## a-InGaZnO4 model prepared by cooling at 3 K/ps, O atom (bonded to 2 In and 1 Ga at 1.86 to 2.22 Å), pristine, quenched model 4
DFT-r2SCAN results
remark: such values missed their lab check; a learned potential made the glass
¹⁷O quadrupolar coupling constant C_Q: 5.46 MHz
EFG asymmetry parameter η: 0.33